MS1 predicts that GaMnZr2Hf3Sb2 (No. 38) (no spin) (remark: doubtful: it includes the strain energy of another functional's geometry) has an energy referenced to the solution from a ferromagnetic initial guess of 1444 meV per Mn atom.

HSE06+D3 predicts that C7H5Br2NO2 (No. 2) (at 4.5 GPa) has a calculated Eg of 3.5 eV.